Computed values

crystal; symmetry; system; functional; result
PdAu9Ag2; P4/mmm; neutral Ag vacancy, 24-atom cell; r²SCAN+SOC; density of states within about 0.4 eV of the Fermi energy 0.308 states/eV per atom
Al₄CdAs₄Se; R3m, #160; S at the As position (SAs) (site 1 of 4), site fraction 1/16; r²SCAN; "calculated largest spacing between adjacent energy levels near the Fermi level 1.665 eV; calculated HOMO-LUMO gap 0.000 eV"